DFT results

Calculations on oxygen vacancy with incorporated sulfur near the interface between amorphous Al2O3 and the amorphous In3GaZn2O8 beneath it (0.4 Å from interface 1 on the amorphous Al2O3 side) with HISS (remark: one site in one model; a metastable level in HSE06; the passivant doesn't stay bonded at the defect; its depth differs with its charge; the same calculation in HSE06 missed its lab check) yield a trap energy ET − EV for the +4/+3 transition, with respect to the a-In3GaZn2O8 valence band of 2.56 eV.

Calculations on oxygen vacancy with incorporated nitrogen near the interface between amorphous HfO2 and the amorphous In3GaZn2O8 beneath it (0.5 Å from interface 1 on the amorphous In3GaZn2O8 side) with TASK (remark: one site in one model; a metastable level in HSE06; the glass itself may hold the carrier; includes a wider rearrangement of the stack; the same calculation in HSE06 missed its lab check) yield a trap energy ET − EV for the +3/+2 transition, with respect to the a-In3GaZn2O8 valence band of 1.53 eV and a trap energy ET − EV for the +2/+1 transition, with respect to the a-In3GaZn2O8 valence band of 0.71 eV.